Calculated properties

Compound & Space group & Case & Method & Remark & Result \\
\hline
Ag2HgSnS3Se & Cm & -1% uniaxial strain along [010] & PBEsol & - & total energy per atom referenced to zero strain 0.316 meV/atom; uniaxial stress (+ tensile, − compressive) -0.413 GPa \\
chromium aluminum boride Cr$_{2}$AlB & P6$_{3}$/mmc & +1.6% [11$\bar{2}$0] uniaxial strain & SevenNet-0 (machine-learned potential) & - & total energy per atom referenced to zero strain 0.985 meV/atom; uniaxial stress (+ tensile, − compressive) 1.762 GPa \\
ZnMg3S3Se & R3m & +1.5% biaxial strain in the (11-20) plane & r2SCAN & - & total energy per atom referenced to zero strain 3.386 meV/atom; ⟨σ$_{∥}$⟩ (tension positive) 1.588 GPa \\
InGa$_{3}$AsSb$_{3}$ & R3m & (0001) in-plane biaxial strain of -4.5%, no out-of-plane cell relaxation & PET-OMat-S (machine-learned potential) & - & total energy per atom referenced to zero strain 43.90 meV/atom; ⟨σ$_{∥}$⟩ (tension positive) -5.703 GPa \\
aluminum monophosphide & P4$_{2}$/mnm & [001] axis strained by +3%, remaining dimensions unchanged & PBEsol & - & total energy per atom referenced to zero strain 9.119 meV/atom; uniaxial stress (+ tensile, − compressive) 4.500 GPa \\
scandium indium aluminum nitride ScInAl$_{2}$N$_{4}$ & P$\bar{4}$m2 & +0.8% biaxial strain parallel to (001) & SCAN & - & total energy per atom referenced to zero strain 0.416 meV/atom; ⟨σ$_{∥}$⟩ (tension positive) 1.441 GPa \\
tungsten aluminum oxide WAlO$_{4}$ & C2/m & +1% biaxial strain parallel to (010) & r2SCAN & - & total energy per atom referenced to zero strain 3.228 meV/atom; ⟨σ$_{∥}$⟩ (tension positive) 5.149 GPa \\
BaCF & C2/m & +2.4% biaxial strain parallel to (001) & PBEsol & - & total energy per atom referenced to zero strain 5.712 meV/atom; ⟨σ$_{∥}$⟩ (tension positive) 1.771 GPa \\
CdZnIn4O8 & R3m & +1.6% biaxial strain in the (0001) plane & MACE-MPA-0 (machine-learned potential) & - & total energy per atom referenced to zero strain 5.022 meV/atom; ⟨σ$_{∥}$⟩ (tension positive) 3.564 GPa \\
AlBN$_{2}$ & Pm & +2% [100] uniaxial strain & rev-vdW-DF2 & - & total energy per atom referenced to zero strain 2.286 meV/atom; uniaxial stress (+ tensile, − compressive) 4.103 GPa \\
trigonal elemental selenium & - & applied [0001]–[1$\bar{1}$00] shear of +2.25% & rev-vdW-DF2 & - & total energy per atom referenced to zero strain 1.164 meV/atom; shear stress τ 0.662 GPa \\
Pb2CdSnTe4 & R3m & +1% uniaxial strain along [0001] & SevenNet-l3i5 (machine-learned potential) & - & total energy per atom referenced to zero strain 0.372 meV/atom; uniaxial stress (+ tensile, − compressive) 0.364 GPa \\
zinc germanium dinitride & R$\bar{3}$m & (10$\bar{1}$0) in-plane biaxial strain of +2%, no out-of-plane cell relaxation & PBEsol & - & total energy per atom referenced to zero strain 10.64 meV/atom; ⟨σ$_{∥}$⟩ (tension positive) 9.480 GPa \\
η-AuSn4 & Ccce & +3% uniaxial strain along [100] & r2SCAN & doubtful & total energy per atom referenced to zero strain 3.845 meV/atom \\
Co-Pt-Ni compound Co$_{2}$PtNi & I4/mmm & -2% biaxial strain parallel to (100) & PET-OMat-S (machine-learned potential) & - & total energy per atom referenced to zero strain 7.156 meV/atom; ⟨σ$_{∥}$⟩ (tension positive) -4.803 GPa \\
BaSb$_{2}$Al$_{2}$O$_{7}$ & R32 & -2.4% [11$\bar{2}$0] uniaxial strain & r2SCAN & - & total energy per atom referenced to zero strain 2.782 meV/atom; uniaxial stress (+ tensile, − compressive) -2.078 GPa \\
calcium magnesium cadmium oxide CaMg$_{2}$CdO$_{4}$ & Cmmm & +1.5% biaxial strain parallel to (001) & r2SCAN & - & total energy per atom referenced to zero strain 4.596 meV/atom; ⟨σ$_{∥}$⟩ (tension positive) 4.131 GPa \\
FeSeS & Pmn2$_{1}$ & applied [010]–[001] shear of +2.25% & SOGGA & - & total energy per atom referenced to zero strain 3.377 meV/atom; shear stress τ 3.376 GPa \\
BaHfV2O8 & P-3m1 & -1% biaxial strain in the (10-10) plane & PET-MAD-S 1.6 (machine-learned potential) & - & total energy per atom referenced to zero strain 1.085 meV/atom; ⟨σ$_{∥}$⟩ (tension positive) -1.057 GPa \\
Pb$_{5}$S$_{2}$Se$_{2}$Te & R3m & +2% [0001] uniaxial strain & r2SCAN+rVV10 & - & total energy per atom referenced to zero strain 1.726 meV/atom; uniaxial stress (+ tensile, − compressive) 0.984 GPa \\
zinc indium oxide Zn$_{3}$In$_{2}$O$_{6}$ & R3m & +3% biaxial strain parallel to (0001) & PET-OMAD-S (machine-learned potential) & - & total energy per atom referenced to zero strain 17.87 meV/atom; ⟨σ$_{∥}$⟩ (tension positive) 7.055 GPa \\
CuInGeS$_{4}$ & I$\bar{4}$ & (100) in-plane biaxial strain of +3%, no out-of-plane cell relaxation & PBEsol & - & total energy per atom referenced to zero strain 11.12 meV/atom; ⟨σ$_{∥}$⟩ (tension positive) 2.580 GPa \\
WGe2 & I4/mmm & +1.5% uniaxial strain along [100], other dimensions held & PET-OMAD-S (machine-learned potential) & - & total energy per atom referenced to zero strain 3.473 meV/atom; uniaxial stress (+ tensile, − compressive) 4.866 GPa \\
sodium yttrium ruthenium hydride NaYRuH$_{6}$ & F$\bar{4}$3m & (111) in-plane biaxial strain of -2.4%, no out-of-plane cell relaxation & PBEsol & - & total energy per atom referenced to zero strain 6.149 meV/atom; ⟨σ$_{∥}$⟩ (tension positive) -4.677 GPa \\